Computed values

Heusler MnCo2Si in Fm-3m, +4.5% biaxial strain in the (110) plane, other dimensions held
functional: v2-sregTM
density of states within about 0.2 eV of the Fermi level: 0.347 states/eV per atom
mean Fermi velocity: 4.668 10⁵ m/s
spin polarisation near the Fermi level: 97.96 %
largest spin moment on one atom: 3.074 μB
experiment: unstrained MnCo2Si (Heusler, Fm-3m): ordered moment = 3.57 μB (for Mn)

YbCd2Sb2 in P-3m1
functional: rVV10
density of states within about 0.2 eV of the Fermi level: 0.037 states/eV per atom

Hf2AlC MAX phase in P6_3/mmc
functional: WC
density of states within about 0.2 eV of the Fermi level: 0.290 states/eV per atom

Zn4Cu2Ga in I4/mmm
functional: DFT-LDA
density of states within about 0.2 eV of the Fermi level: 0.265 states/eV per atom

TiOs2Ge in Fm-3m
functional: DFT (r2SCAN)
density of states within about 0.2 eV of the Fermi level: 0.023 states/eV per atom

TaNbCo3Cu in R3m, (0001) biaxial strain, ε = +3%
functional: r2SCAN+SOC
density of states within about 0.2 eV of the Fermi level: 1.018 states/eV per atom
energy relative to the unstrained cell: 30.09 meV/atom
mean in-plane stress, positive in tension: 12.01 GPa

TiPdAl in P6_3/mmc, (0001) biaxial strain, ε = +2%
functional: OFR2
density of states within about 0.2 eV of the Fermi level: 0.683 states/eV per atom
energy relative to the unstrained cell: 9.519 meV/atom
mean in-plane stress, positive in tension: 5.460 GPa

ordered Zr0.5Ti0.5Te2 in P2/m, under 1.5 GPa
functional: HSE06+D3(BJ)
density of states within about 0.2 eV of the Fermi level: 0.239 states/eV per atom